- MnP-type NiSi(010) with a thin melt-quenched SiOCH cap, layer coverage 50 nm⁻², mean over 2 configurations, surface supercell area 114 Å²: DFT (r2SCAN) (remark: a learned potential made the layer) mean Ni-H bond length between added atoms and the substrate 1.64 Å, mean Si-C bond length between added atoms and the substrate 1.87 Å, mean Si-H bond length between added atoms and the substrate 1.59 Å, mean Si-O bond length between added atoms and the substrate 1.66 Å